Formula & Symmetry & System & Method & Calculated minimum direct energy gap [eV] \\
\hline
Y2MgZrTe6 & Fdd2 & no spin & r2SCAN+rVV10 & 0.56 \\
Mn5O8 & P4332 & - & r2SCAN+U & 1.65 \\